Simulation summary

compound  space group  system  functional  result
2H-lanthanum dibromide  -  -  r2SCAN+rVV10  computed VBM–CBM gap 0.88 eV
spinel Y2CdS4  Fd-3m  at 600 K  r2SCAN+rVV10  median free path of the heat carriers 60 nm; median vg of heat-carrying phonons 2.3 km/s; median heat-carrier lifetime 26 ps
Rb3PdH5  P4/mbm  electrons  r2SCAN + SOC  max. power factor/τ (T = 300 K) 20 ×10¹⁰ W/(m K² s); max. power factor/τ (T = 600 K) 37 ×10¹⁰ W/(m K² s); max. power factor/τ (T = 900 K) 41 ×10¹⁰ W/(m K² s)
BaAg2GeSeS3  P1  -  r2SCAN+rVV10 and r2SCAN  position of the strongest Raman peak 364 cm⁻¹; percent area of the most intense Raman band 26; differential Raman cross section per unit volume of the strongest line 1500 ×10⁻⁹ per cm per sr; Raman efficiency (total) 5700 ×10⁻⁹ per cm per sr; ⟨ε∞⟩ 6.29